First-principles data

We ran RPA+rSE@PBEsol//r2SCAN+rVV10 on H2O adsorbed on α-quartz SiO2(0001) with 9.7 geminal silanols per nm² (coverage 0.70 per nm², intact) (remark: the same calculation in CCSD(T)-corrected RPA+rSE missed its lab check) and found that its energy of adsorption, negative when adsorption is favorable is -0.47 eV.